DFT results

HSEsol predicts that Y₂LuScO₆ [R3, no. 146] (R3-ordered, unlike-pair fraction 50%) (remark: doubtful: it includes the strain energy of another functional's geometry) has an energy difference ΔE with respect to the R3 arrangement having 100% dissimilar-atom pairs of 14.22 meV per atom.
PBEsol gives Sc₂AlBiO₆ [R3, no. 146] (R3-ordered, unlike-pair fraction 38%) an energy difference ΔE with respect to the R3 arrangement having 100% dissimilar-atom pairs of -14.44 meV per atom.